{"formula": "amorphous MoO3, OH coverage 4.1 nm⁻² (native MoOx model)", "case": "reaction O-H* + Hf(NMe2)4 → O-Hf(NMe2)3* + HNMe2 (Hf(NMe2)4 = tetrakis(dimethylamido)hafnium) at a full inhibitor layer of bis(dimethylamino)dimethylsilane (bound by SiMe2(NMe2)2 + H* → SiC4H12N* + C2H7N; 2.0 per nm²), less one molecule per cell,, cell footprint 1.46 nm², gas pressure set to 10 Pa", "xc": "transition-state theory on r²SCAN+rVV10", "remark": "not checked against measurements; from a constrained structure, not a true saddle; its electronic state is in doubt; one patch of a glass that a learned potential made; with estimated vibrations", "kB T² d ln k/dT for the reaction from the adsorbed state at 250 °C [eV]": 0.32, "log10 of the forward prefactor in s⁻¹ at 250 °C, with the adsorbed state as the initial state": 13.6, "log10 of the first-order rate constant for reaction of the adsorbed species, in s⁻¹, at 250 °C": 10.5, "decadic logarithm of the reverse reaction rate constant, k in s⁻¹, at 250 °C": 1.2, "log10 of the reactive uptake coefficient at 250 °C": 0.0}
{"formula": "hydroxylated (0001) surface of hexagonal La2O3 with 10.0 OH groups per nm²", "case": "reaction Ru(tmm)(CO)3 → RuC7H6O3* (in which the surface's O-H bond parts; Ru(tmm)(CO)3 = tricarbonyl(trimethylenemethane)ruthenium) at a full inhibitor layer of aniline (bound by aniline + OH* → C6H6N* + H2O; 3.3 per nm²), surface cell area 1.20 nm²", "xc": "ωB97M-V//r²SCAN+rVV10", "remark": "not checked against measurements; includes a rearrangement of the surface; other bonds change too; the inhibitors move aside, over an unknown barrier; the slab has a lower form; the surface has many forms, and lower ones may exist", "final-state energy with products adsorbed, relative to reactants at infinite separation [eV]": -0.52}
{"formula": "amorphous SiO2 with 4.1 OH per 100 Å² of surface", "case": "reaction O-[C10H23Si]* + Hf(NMe2)4 → O-Hf(NMe2)3* + [C10H23Si]NMe2 (Hf(NMe2)4 = tetrakis(dimethylamido)hafnium) at a full inhibitor layer of (dimethylamino)dimethyl(octyl)silane (bound by SiMe2(nOct)(NMe2) + H* → SiC10H23* + C2H7N; 2.8 per nm²), less one molecule per cell,, surface cell area 1.45 nm²", "xc": "HSE06-D3(BJ)//r²SCAN+rVV10", "remark": "not checked against measurements; one patch of a glass that a learned potential made; other bonds change too; the reference layer relaxed to a lower form; the slab has a lower form", "final-state energy with products adsorbed, relative to reactants at infinite separation [eV]": -0.27}
{"formula": "amorphous HfO2 with 6.7 OH per 100 Å² of surface", "case": "H2O adsorbed on a full inhibitor layer of aniline (bound by aniline + OH* → C6H6N* + H2O; 4.2 per nm²), surface cell area 1.19 nm²", "xc": "transition-state theory on ωB97M-V//r²SCAN+rVV10", "remark": "r2SCAN+rVV10 missed its lab check on layers' densities and losses; one patch of a glass that a learned potential made", "Ea(molecular desorption, 250 °C) in the Arrhenius rate law [eV]": 0.90, "decadic logarithm of the molecular desorption rate constant in s⁻¹ at 150 °C": 5.5, "decadic logarithm of the molecular desorption rate constant in s⁻¹ at 250 °C": 7.5, "decadic logarithm of the molecular desorption rate constant in s⁻¹ at 350 °C": 8.9, "decadic logarithm of the molecular desorption rate constant in s⁻¹ at 450 °C": 9.9}
{"formula": "bare TiN(100) slab", "case": "MoO2Cl2 adsorbed on a full inhibitor layer of hexafluoroacetylacetone (enol) (bound by Hhfac → C5HO2F6* + ½ H2; 2.8 per nm²), less one molecule per cell,, surface cell area 1.78 nm²", "xc": "transition-state theory on r²SCAN+rVV10", "remark": "not checked against measurements; its electronic state is in doubt; with estimated vibrations", "Ea(molecular desorption, 400 °C) in the Arrhenius rate law [eV]": 2.90, "lg(A/s⁻¹) for desorption of the undissociated molecule, T = 400 °C": 19.1, "decadic logarithm of the molecular desorption rate constant in s⁻¹ at 250 °C": -8.9, "decadic logarithm of the molecular desorption rate constant in s⁻¹ at 400 °C": -2.6, "decadic logarithm of the molecular desorption rate constant in s⁻¹ at 550 °C": 1.3}
{"formula": "bare Cu(111)", "case": "(cyclopentadienyl)tris(dimethylamido)hafnium adsorbed on a full inhibitor layer of isopropanol (bound by iPrOH → C3H7O* + ½ H2; 3.4 per nm²), less one molecule per cell,, 1.48 nm² cell, gas at 10 Pa", "xc": "transition-state theory on r²SCAN+rVV10", "remark": "not checked against measurements; with estimated vibrations", "log₁₀ of the equilibrium fractional surface coverage of the undissociated molecule at 250 °C, reactions excluded": -5.5}
{"formula": "clean (0001) facet of Ru", "case": "triethylaluminium adsorbed on a full inhibitor layer of butanethiol (bound by BuSH → C4H9S* + ½ H2; 5.7 per nm²), surface cell area 1.57 nm²", "xc": "transition-state theory on r²SCAN+rVV10", "remark": "not checked against measurements; with estimated vibrations", "decadic logarithm of the molecular desorption rate constant in s⁻¹ at 150 °C": 12.3}
{"formula": "amorphous Al2O3 with 7.2 OH per 100 Å² of surface", "case": "reaction O-H* + GaCl3 → O-GaCl2* + HCl at a full inhibitor layer of aniline (bound by aniline + OH* → C6H6N* + H2O; 4.5 per nm²), surface cell area 1.11 nm²", "xc": "ωB97M-V//r²SCAN+rVV10", "remark": "not checked against measurements; one patch of a glass that a learned potential made; the slab has a lower form", "final-state energy with products adsorbed, relative to reactants at infinite separation [eV]": -0.27, "net reaction energy with reactants and products at infinite separation [eV]": -0.72}
{"formula": "clean (110) facet of Ta", "case": "(dimethylamino)trimethylsilane adsorbed, surface cell area 1.23 nm²", "xc": "RPBE//r²SCAN+rVV10", "remark": "not checked against measurements", "molecular adsorption energy, E(surface + molecule) − E(surface) − E(molecule) [eV]": 0.39}
{"formula": "wurtzite CoO(0001) with 5.7 bridging OH per nm² (a model of cobalt's native oxide)", "case": "reaction O-[C3H9Si]* + HfCl4 → O-HfCl3* + [C3H9Si]Cl at a full inhibitor layer of (dimethylamino)trimethylsilane (bound by SiMe3(NMe2) + H* → SiC3H9* + C2H7N; 2.8 per nm²), less one molecule per cell,, 1.40 nm² cell, gas at 10 Pa", "xc": "transition-state theory on r²SCAN+rVV10", "remark": "not checked against measurements; a higher saddle may lie on the way; from a constrained structure, not a true saddle; with estimated vibrations", "log10(net TOF / s⁻¹) at 150 °C, without competing reactions": -15.4, "log10(net TOF / s⁻¹) at 250 °C, without competing reactions": -9.9, "log10(net TOF / s⁻¹) at 350 °C, without competing reactions": -6.2}
{"formula": "bare W(110)", "case": "reaction AlCl3 → AlCl3* (between the inhibitors) at a full inhibitor layer of butanethiol (bound by BuSH → C4H9S* + ½ H2; 6.1 per nm²), less one molecule per cell,, 1.48 nm² cell, gas at 10 Pa", "xc": "transition-state theory on rev-vdW-DF2//r²SCAN+rVV10", "remark": "not checked against measurements; from a constrained structure, not a true saddle; the inhibitors move aside, over an unknown barrier; the reference layer relaxed to a lower form; the top may be a constrained point on the way into the layer; with estimated vibrations", "log10(net TOF / s⁻¹) at 150 °C, without competing reactions": -7.3, "log10(net TOF / s⁻¹) at 250 °C, without competing reactions": -5.9, "log10(net TOF / s⁻¹) at 350 °C, without competing reactions": -4.9}
{"formula": "non-crystalline Si3N4 with 4.3 surface NH2 and 4.3 surface NH per square nanometer", "case": "HfCl4 adsorbed on a full inhibitor layer of octylphosphonic acid (bound by OctPO3H2 + NH2* → PC8H18O3* + NH3; 4.3 per nm²), less one molecule per cell,, surface cell area 1.16 nm²", "xc": "rev-vdW-DF2//r²SCAN+rVV10", "remark": "not checked against measurements; one patch of a glass that a learned potential made; the reference layer relaxed to a lower form; the slab has a lower form", "molecular adsorption energy, E(surface + molecule) − E(surface) − E(molecule) [eV]": -0.32}
{"formula": "model Ru native oxide: disordered RuO2 overlayer on Ru(0001), 3.8 OH per nm²", "case": "reaction Ru(chd)(CO)3 → Ru(chd)(CO)2* + CO* (Ru(chd)(CO)3 = tricarbonyl(1,3-cyclohexadiene)ruthenium), surface cell area 1.57 nm²", "xc": "optB88-vdW//r²SCAN+rVV10", "remark": "r2SCAN+rVV10 missed its lab check on barriers; a lower, reacted state exists; its electronic state is in doubt; one patch of a glass that a learned potential made", "ΔE‡ (from the adsorbed state) [eV]": 0.89}
{"formula": "Cu2O(100) with 5.6 bridging OH per 100 Å² (model for the native oxide on copper)", "case": "reaction butanal → butanal* (bound by its C and its O, with one of the surface's OH pulled off it and onto the C), surface cell area 1.43 nm²", "xc": "HSE06-D3(BJ)//r²SCAN+rVV10", "remark": "not checked against measurements", "final-state energy with products adsorbed, relative to reactants at infinite separation [eV]": -0.95}
{"formula": "OH-terminated 4H-SiC(0001) (one OH per surface Si atom)", "case": "reaction O-H* + Mo(PhEt)2 → O-Mo(PhEt)(PhEt·H)* (Mo(PhEt)2 = bis(ethylbenzene)molybdenum), surface cell area 0.98 nm²", "xc": "r²SCAN+rVV10", "remark": "this method missed its lab check on barriers; a lower path may exist; an electron probably moves on adsorption; crowded by its periodic images; on the hexagonally stacked one of this polytype's two terraces", "ΔE‡ (from the adsorbed state) [eV]": 2.42}
{"formula": "bare Ir(111)", "case": "reaction MoO2Cl2 → MoO2Cl* + Cl* at a full inhibitor layer of (dimethylamino)trimethylsilane (bound by SiMe3(NMe2) → SiC5H14N* + ½ H2; 1.9 per nm²), less one molecule per cell,, 1.59 nm² cell", "xc": "r²SCAN+rVV10", "remark": "not checked against measurements", "energy of the transition state with respect to the separated reactants [eV]": -2.62, "transition-state energy difference between the inhibited and uninhibited surfaces (inhibited − uninhibited, each at its best site) [eV]": -0.21, "final-state energy with products adsorbed, relative to reactants at infinite separation [eV]": -2.79}
{"formula": "clean (110) facet of Mo", "case": "reaction MoF6 → MoF6* (between the inhibitors) at a full inhibitor layer of trimethoxy(propyl)silane (bound by Si(nPr)(OMe)3 → SiC5H13O2* + CH2O* + ½ H2; 2.0 per nm²), cell footprint 1.54 nm², gas pressure set to 10 Pa", "xc": "transition-state theory on r²SCAN+rVV10", "remark": "not checked against measurements; from a constrained structure, not a true saddle; the top may be a constrained point on the way into the layer; with estimated vibrations", "log10 of the reactive uptake coefficient at 400 °C": 0.0}
{"formula": "bare NiAl(110)", "case": "reaction Ru(EtCp)2 → C14H17Ru* + H* (by C-H scission; Ru(EtCp)2 = bis(ethylcyclopentadienyl)ruthenium) at a full inhibitor layer of aniline (bound by aniline → C6H6N* + ½ H2; 4.3 per nm²), less one molecule per cell,, 0.92 nm² cell, gas at 10 Pa", "xc": "transition-state theory on optB88-vdW//r²SCAN+rVV10", "remark": "not checked against measurements; assumes that the H is carried off; crowded by its periodic images; with estimated vibrations", "log10(net TOF / s⁻¹) at 150 °C, without competing reactions": -10.3, "log10(net TOF / s⁻¹) at 250 °C, without competing reactions": -8.4, "log10(net TOF / s⁻¹) at 350 °C, without competing reactions": -7.1}